DFT results

According to DFT-r2SCAN, the (0001) surface of hexagonal WNiP2 (#194) (non-spin-polarized) has a work function of 4.54 eV.